ordered ZnSn0.5Ge0.5P2 [I-4] | MACE-MPA-0 (machine-learned potential) | volume: 22.1 Å³/atom
ordered Mg0.2Cd0.2Zn0.6Se [R3m] | SevenNet-0 (machine-learned potential) (remark: without LO-TO splitting) | highest zone-center phonon: 279 cm-1